r2SCAN meta-GGA predicts that a (11-20)-oriented Mo4C3 surface in No. 160 (d_slab = 7.5 Å) has a work function of 4.24 eV.
rev-vdW-DF2 gives a (110)-oriented RuCuAl2 surface in No. 225 (d_slab = 6.3 Å) a work function of 4.91 eV.
r2SCAN+D3(BJ)-ATM+SOC predicts that a (110)-oriented Hf2NbCN2 surface in No. 107 (d_slab = 11.2 Å) has a work function of 2.75 eV.
r2SCAN meta-GGA predicts that a (001)-oriented Ba8AuIn2 surface in No. 12 (d_slab = 7.6 Å) has a work function of 2.50 eV.
r2SCAN meta-GGA gives a (001)-oriented AgCu surface in No. 65 (d_slab = 4.1 Å) (remark: doubtful) a work function of 4.27 eV.
mBEEF predicts that a (10-10)-oriented LaNi2Ga surface in No. 194 (d_slab = 14.4 Å) has a work function of 3.31 eV.
r2SCAN+D3(BJ)-ATM+SOC predicts that a (001)-oriented Sc6Ru5Ge surface in No. 71 (d_slab = 20.2 Å) has a work function of 4.04 eV.
r2SCAN+D3(BJ)-ATM+SOC predicts that a (001)-oriented In2Al surface in No. 15 (d_slab = 8.9 Å) has a work function of 3.99 eV.
DFT-LDA gives a (11-20)-oriented ZrAuCu surface in No. 187 (d_slab = 13.4 Å) a work function of 4.64 eV.
r2SCAN meta-GGA gives a (001)-oriented rock-salt gallium telluride surface in No. 225 (d_slab = 17.4 Å) a work function of 4.57 eV.
r2SCAN meta-GGA gives a (111)-oriented Mg2Sc6N surface in No. 225 (d_slab = 10.4 Å) a work function of 4.06 eV.
r2SCAN meta-GGA predicts that Cl incorporated on the S sublattice (next to 1 Sn and 2 Ti) in a sheet of Hf2Ti2SnS10 (1/30 substitution) has a work function of 5.63 eV.